r²SCAN+U run on Cd1 F8 Li1 W1 (space group I-4) finished: field gradient Vzz (W) = 11.8 ×10²¹ V/m², field gradient's asymmetry (W) = 0.00
r²SCAN run on Cr4 Nb5 Ru1 (space group P4/mmm) finished: volume = 15.1 Å³/atom
r²SCAN run on Ba1 Sn2 Y1 (space group P4/mmm) finished: plasma frequency = 3.36 eV, rms Fermi velocity = 5.41 ×10⁵ m/s, resistivity times mean free path = 27.5 ×10⁻¹⁶ Ω m², lowest plasma frequency = 3.11 eV, highest plasma frequency = 3.49 eV, resistivity times mean free path along best axis = 27.3 ×10⁻¹⁶ Ω m²
r²SCAN run on Co1 Rb2 Se2 (space group Ibam) finished: mean field temperature = 369 K, Curie Weiss temperature = -355 K, magnon bandwidth = 70 meV, fastest magnon speed = 34 km/s
r²SCAN+rVV10 run on Ba3 P4 Si2 (space group C2/c) finished: shear modulus = 20.8 GPa, Young's modulus = 54.7 GPa, Poisson ratio = 0.32, density = 4.11 g/cm³, hydrostatic bulk modulus = 44.7 GPa, universal anisotropy index = 1.9
r²SCAN+rVV10 run on Au1 Bi1 Sn2 (space group Cmcm) finished: permittivity at 633 nm (ε1) = -17, permittivity at 633 nm (ε2) = 28
r²SCAN+U run on Mn1 Ni1 O6 Sc2 (space group P2₁/c) finished: bulk modulus = 201 GPa
r²SCAN run on Np1 O6 Tl1 W1 (space group C2/m) finished: hole mass (at 18° from the normal to the ab plane) = 0.94 m_e, hole mass (along b) = 6.5 m_e